Simulation summary

o-HfO$_2$ (space group Pca2$_1$), pair made of magnesium on the hafnium site and an oxygen vacancy (MgHf–VO), charge -1, spin 1/2, on the O site with 3 Hf at a mean 2.10 Å, about C1 symmetry, nucleus: Mg with 6 O at 2.10 to 2.47 Å, part of the defect, 3.95 Å from the atom with the most spin by r²SCAN on HSE06 geometries (remark: the electron may be partly the host's own; the isotropic part lacks core polarization) → isotropic hyperfine constant a(²⁵Mg) -12.1 MHz, axial component b of the ²⁵Mg hyperfine tensor (A$_∥$ = A$_{iso}$ + 2b) -0.92 MHz
cubic Mg1 O1 (space group Fm$\bar{3}$m), pair made of nitrogen on the oxygen site and a magnesium vacancy (NO–VMg), charge -1, spin 1, about C2v symmetry, nucleus: Mg with 5 O at 2.01 to 2.09 Å and 1 N at 2.24 Å, 2.24 Å from the atom with the most spin by HSE06 (remark: the isotropic part lacks core polarization) → isotropic hyperfine constant a(²⁵Mg) -0.46 MHz, axial component b of the ²⁵Mg hyperfine tensor (A$_∥$ = A$_{iso}$ + 2b) -0.92 MHz
cubic C (space group Fd$\bar{3}$m), pair made of a substitutional boron dopant and a substitutional magnesium dopant (BC–MgC), charge +1, spin 1, about C3v symmetry, nucleus: Mg with 1 B at 1.87 Å and 11 C at 1.92 to 2.57 Å, part of the defect, 1.92 Å from the atom with the most spin by r²SCAN on HSE06 geometries (remark: the isotropic part lacks core polarization) → isotropic hyperfine constant a(²⁵Mg) 13.9 MHz, axial component b of the ²⁵Mg hyperfine tensor (A$_∥$ = A$_{iso}$ + 2b) 2.26 MHz